Calculated properties

a-InGaZnO4, Ga atom (with a share of the trapped electrons; neighbours O at 1.84, 1.88 and 1.96 Å; nearest metal Zn at 2.66 Å; 1.52 Å from the defect) at an O vacancy (charge 0; the missing O was bonded to 1 In, 1 Ga and 2 Zn; nearest metals Ga at 1.5 Å, Zn at 1.7 Å, In at 2.3 Å, Zn at 2.6 Å and Zn at 3.3 Å) / DFT (r2SCAN) (remark: not checked against measurements; a learned potential made the glass; with the core hole its sign may differ) / initial-state Ga 1s core-level binding energy shift relative to the Ga average in the defect-free film: -0.07 eV / initial-state Ga 1s core-level shift (CLS) from the same atom's binding energy in the pristine structure: 0.06 eV